Calculated properties

crystal, symmetry, case, functional, remark, result
CuPt-ordered AlGaAs2, R3m, "(11-20) surface, 10.0 Å film", DFT-PBE, -, E_vac − E_CBM 4.36 eV
Ga2CO, "R3m, rhombohedral", "(11-20) slab, 4.9 Å slab", DFT-PBEsol, -, E_surf 1.39 J m-2
Na2PbO2 (sodium plumbite), "P212121, orthorhombic", "(010) slab, 13.5 Å slab", DFT (r2SCAN), -, ionization energy 4.13 eV
L10 PdPt, P4/mmm, "(110) surface, 17.5 Å film", MACE-MPA-0 (machine-learned potential), -, E_surf 1.92 J m-2
HfZrN2, P-6m2, -, DFT-PBE, doubtful, mean Fermi speed 4.725 10⁵ m/s
Mo3Te4Se2, -, isolated sheet, WC, -, calculated band gap Eg 1.27 eV
TiTaRu2, "P4/mmm, tetragonal", "(110) slab, 6.5 Å slab", AM05, doubtful: it includes the strain energy of another functional's geometry, E_surf 2.74 J m-2
Ni3In2Bi2, "C2/m, monoclinic", "(110) slab, 8.0 Å slab", PET-OMat-S (machine-learned potential), -, E_surf 0.77 J m-2
Ta2W3, "Fmmm, orthorhombic", -, DFT-PBEsol, -, D(E) averaged from about 0.2 eV below to about 0.2 eV above EF 0.562 states/eV per atom
2H-WS2, P63/mmc, "P substituting for S, 1 in 16", DFT (LDA), doubtful: it includes the strain energy of another functional's geometry, substitution energy E_sub 1.98 eV
zinc blende SiGe, -, -, rSCAN, doubtful: it includes the strain energy of another functional's geometry, ΔHf 0.03 eV atom⁻¹
rock salt aluminum nitride, -, "(110) slab, 21.5 Å slab", BLYP, doubtful: it includes the strain energy of another functional's geometry, E_surf 2.63 J m-2
B2 TiRu, "Pm-3m, cubic", "W substituting for Ti (W_{Ti}), 25% W substitution", DFT (LDA), doubtful, D(E) averaged from about 0.4 eV below to about 0.4 eV above EF 0.792 states/eV per atom
Si3C, "R3m, rhombohedral", "B substituting for C (B_{C}), 25% B substitution", PBE+D4, doubtful, D(E) averaged from about 0.4 eV below to about 0.4 eV above EF 0.151 states/eV per atom
B20 PtGa, -, "(001) slab, 7.5 Å slab", DFT-PBE, -, D(E) averaged from about 0.2 eV below to about 0.2 eV above EF 0.322 states/eV per atom
TaWSi4, "Cmmm, orthorhombic", "(010) slab, 8.0 Å slab", DFT-PBEsol, -, E_surf 2.42 J m-2
LiAlSi, "P4/nmm, tetragonal", "(001) slab, 6.6 Å slab", rev-vdW-DF2, -, D(E) averaged from about 0.2 eV below to about 0.2 eV above EF 0.134 states/eV per atom
Mo3WS12, "P4, tetragonal", -, HSE06@PBE, -, calculated band gap Eg 1.47 eV
YLaSiGeO7, P1, -, DFT-PBEsol, -, average distance from Ge to its 4 nearest neighbors 1.757 Å
ZnSc2S4, "Fd-3m, cubic", -, DFT (r2SCAN), -, harmonic mean of the directional hole effective masses 0.469 mₑ
W3MoSi8, "P2/m, monoclinic", "Al substituting for Si (Al_{Si}) (site 4 of 4), site fraction 1/16", r2SCAN+rVV10, doubtful: it includes the strain energy of another functional's geometry, substitution energy E_sub 0.14 eV
C15 CaNi2, -, "neutral Ca antisite on the Ni site (Ca_{Ni}), supercell size: 24 atoms", DFT-PBEsol, -, mean outward relaxation of the nearest neighbours around the defect 0.114 Å; largest displacement magnitude among host-lattice atoms 0.127 Å
L12-ordered NiPd3, -, -, DFT-PBE, -, calculated band gap Eg 0.00 eV
NaTlGa2Te4, "I422, tetragonal", -, vdW-DF-cx, -, "polycrystalline shear modulus in the Voigt-Reuss-Hill approximation 19.04 GPa; polycrystalline Young's modulus (Hill) 48.17 GPa; highest Γ-point phonon frequency of the simulation cell 227.1 cm^-1; alloy formation enthalpy from the I4/mcm parent compounds TlGaTe2 and NaGaTe2 -4.324 meV/atom; νH 0.265; speed of sound (longitudinal, polycrystalline) 3.089 km/s"
Mg2CdZnS2O2, "Pm, monoclinic", -, DFT-PBEsol, -, "speed of sound (shear waves, polycrystal) 2.445 km/s; Debye temperature from elastic constants 319.5 K"
TiTaC, "P3m1, trigonal", "(11-20) slab, 6.1 Å slab", DFT (r2SCAN), -, electron work function 3.34 eV
ThCr2Si2-type SrCo2P2, I4/mmm, "(101) surface, 3.5 Å film", DFT-PBE, doubtful, D(E) averaged from about 0.2 eV below to about 0.2 eV above EF 0.647 states/eV per atom; spin polarization near EF -53.49 %
Hf3Zr3Al2N2, "Amm2, orthorhombic", "Ga substituting for Al (Ga_{Al}) (site 1 of 2), 16.7% Ga substitution", DFT-PBEsol, -, D(E) averaged from about 0.4 eV below to about 0.4 eV above EF 0.539 states/eV per atom
KMgAs, "P4/nmm, tetragonal", "(100) slab, 4.6 Å slab", DFT-PBE, -, ionization energy 2.72 eV
LaMnSi2, Cmcm, "(001) surface, 8.0 Å film", r2SCAN+rVV10, doubtful, electron work function 3.70 eV
MgCdCl4, -, isolated sheet, PW91, -, ionization energy 7.93 eV
K3P (potassium phosphide), "P63/mmc, hexagonal", "neutral P vacancy (V_{P}), supercell size: 24 atoms", DFT (LDA), -, mean outward relaxation of the nearest neighbours around the defect 0.141 Å; largest displacement magnitude among host-lattice atoms 0.378 Å